DFT results

| formula | space group | system | method | CBM depth below vacuum [eV] |
|---|---|---|---|---|
| HgZnTe2 | P3m1 | (11-20) surface, 6.7 Å film | DFT (PBEsol) | 3.8 |
| AlIn$_2$Sb$_3$ (11$\bar{2}$0) surface | No. 156 | 9.1 Å film | DFT (PBE) | 3.7 |